MoCl5 adsorbed on a full inhibitor layer of 2,2,6,6-tetramethyl-3,5-heptanedione (enol) (bound by Hthd + OH* → C11H19O2* + H2O; 1.4 per nm²), less one molecule per cell, on amorphous SiO2 with 4.1 OH per nm² (1.45 nm² cell) was studied in transition-state theory on rev-vdW-DF2//r2SCAN+rVV10 (remark: not checked against measurements; one patch of a glass that a learned potential made; the slab has a lower form; with estimated vibrations), where its molecular desorption activation energy from the local Arrhenius slope at 400 °C equals 1.03 eV, its lg(k_des/s⁻¹), molecular desorption, T = 250 °C equals 7.6, its lg(k_des/s⁻¹), molecular desorption, T = 400 °C equals 9.8 and its lg(k_des/s⁻¹), molecular desorption, T = 550 °C equals 11.2.
HfI4 adsorbed on a full inhibitor layer of butanethiol (bound by BuSH → C4H9S* + ½ H2; 5.7 per nm²), less one molecule per cell, on pristine Ru(0001) (1.57 nm² cell) was studied in transition-state theory on r2SCAN+rVV10 (remark: not checked against measurements; it binds more strongly between the inhibitors; rates may be too high at low temperature; with estimated vibrations), where its molecular desorption activation energy from the local Arrhenius slope at 250 °C equals 0.61 eV, its lg(A/s⁻¹) for desorption of the undissociated molecule, T = 250 °C equals 17.8, its lg(k_des/s⁻¹), molecular desorption, T = 150 °C equals 10.5, its lg(k_des/s⁻¹), molecular desorption, T = 250 °C equals 11.9 and its lg(k_des/s⁻¹), molecular desorption, T = 350 °C equals 12.9.
Within transition-state theory on HSE06-D3(BJ)//r2SCAN+rVV10, tricarbonyl(1,3-cyclohexadiene)ruthenium adsorbed on a-Si3N4 surface bearing 4.3 NH2 groups and 4.3 NH groups per nm² (1.16 nm² cell) (remark: not checked against measurements; one patch of a glass that a learned potential made; the slab has a lower form) is found to have a molecular desorption activation energy from the local Arrhenius slope at 250 °C of 0.79 eV, a lg(k_des/s⁻¹), molecular desorption, T = 150 °C of 8.3, a lg(k_des/s⁻¹), molecular desorption, T = 250 °C of 10.1, a lg(k_des/s⁻¹), molecular desorption, T = 350 °C of 11.3 and a lg(k_des/s⁻¹), molecular desorption, T = 450 °C of 12.2.
WCl5 adsorbed on a full inhibitor layer of bis(dimethylamino)dimethylsilane (bound by SiMe2(NMe2)2 → SiC4H12N* + C2H6N*; 1.3 per nm²), less one molecule per cell, on pristine W(110) (1.48 nm² cell) was studied in transition-state theory on r2SCAN+rVV10 (remark: not checked against measurements; with estimated vibrations), where its molecular desorption activation energy from the local Arrhenius slope at 400 °C equals 6.23 eV, its lg(A/s⁻¹) for desorption of the undissociated molecule, T = 400 °C equals 17.6, its lg(k_des/s⁻¹), molecular desorption, T = 250 °C equals -42.5, its lg(k_des/s⁻¹), molecular desorption, T = 400 °C equals -29.1 and its lg(k_des/s⁻¹), molecular desorption, T = 550 °C equals -20.6.